monoclinic AlY4SiNO8 (P21/c)
functional: r²SCAN
Hill shear modulus: 69.38 GPa
E_VRH: 179.6 GPa
ν (Hill average): 0.294
isotropic aggregate VP: 7.244 km/s
polycrystalline shear wave velocity: 3.909 km/s

hexagonal Al2GaC (P63/mmc)
functional: MACE-MPA-0 (machine-learned potential)
Hill shear modulus: 36.99 GPa
E_VRH: 96.93 GPa
elastic stiffness c11: 175.6 GPa
elastic stiffness c12: 58.20 GPa
elastic stiffness c13: 26.27 GPa
elastic stiffness c33: 194.7 GPa

orthorhombic NbAlO4 (P21212)
functional: SevenNet-l3i5 (machine-learned potential)
Hill shear modulus: 88.99 GPa
E_VRH: 231.7 GPa
ν (Hill average): 0.302
isotropic aggregate VP: 8.066 km/s
polycrystalline shear wave velocity: 4.296 km/s
θD from the mean sound velocity: 651.5 K

trigonal InNiTlF6 (P312)
functional: CHGNet 0.3.0 (machine-learned potential)
Hill shear modulus: 9.73 GPa
E_VRH: 26.61 GPa
elastic stiffness c11: 59.12 GPa
elastic stiffness c12: 36.46 GPa
elastic stiffness c13: 24.37 GPa
elastic stiffness c33: 33.45 GPa

ZnZrO3 (Pnma)
functional: PBEsol
Hill shear modulus: 79.55 GPa
E_VRH: 208.8 GPa
ν (Hill average): 0.312
isotropic aggregate VP: 6.978 km/s
polycrystalline shear wave velocity: 3.644 km/s

monoclinic Sn2Ag3Pd4 (C2/m)
functional: PET-OMat-S (machine-learned potential)
Hill shear modulus: 25.11 GPa
E_VRH: 70.30 GPa
ν (Hill average): 0.400
isotropic aggregate VP: 3.782 km/s
polycrystalline shear wave velocity: 1.545 km/s
θD from the mean sound velocity: 201.3 K

triclinic AlKSeS (P1)
functional: PET-OMAD-S (machine-learned potential)
Hill shear modulus: 7.80 GPa
E_VRH: 20.22 GPa
highest phonon frequency at q = 0 for the cell used in the calculation: 486.5 cm⁻¹
ΔE vs. C2 order: -1.774 meV/atom
ν (Hill average): 0.297
isotropic aggregate VP: 3.186 km/s

monoclinic AgPd2Ba2 (C2/c)
functional: MACE-MPA-0 (machine-learned potential)
Hill shear modulus: 15.51 GPa
E_VRH: 41.28 GPa
ν (Hill average): 0.331
isotropic aggregate VP: 2.939 km/s
polycrystalline shear wave velocity: 1.478 km/s
θD from the mean sound velocity: 162.8 K

triclinic GaCsBr6 (P1)
functional: PBEsol
Hill shear modulus: 2.10 GPa
E_VRH: 5.51 GPa
ν (Hill average): 0.312
isotropic aggregate VP: 1.456 km/s
polycrystalline shear wave velocity: 0.760 km/s

trigonal SrNaSbCl6 (P312), on the lattice of NaCaSbCl6
functional: MACE-MPA-0+D3(BJ) (machine-learned potential)
Hill shear modulus: 9.37 GPa
E_VRH: 25.17 GPa
elastic stiffness c11: 40.02 GPa
elastic stiffness c12: 24.97 GPa
elastic stiffness c13: 20.10 GPa
elastic stiffness c33: 33.17 GPa

rhombohedral NiCoTi2Si2 (R3m)
functional: PET-OMat-S (machine-learned potential)
Hill shear modulus: 40.74 GPa
E_VRH: 111.5 GPa
elastic stiffness c11: 222.8 GPa
elastic stiffness c12: 86.39 GPa
elastic stiffness c13: 113.5 GPa
elastic stiffness c33: 196.5 GPa

Gd2Zn2In (P4/mbm)
functional: MACE-MPA-0 (machine-learned potential)
Hill shear modulus: 29.48 GPa
E_VRH: 75.72 GPa
elastic stiffness c11: 94.33 GPa
elastic stiffness c12: 28.97 GPa
elastic stiffness c13: 48.92 GPa
elastic stiffness c33: 84.74 GPa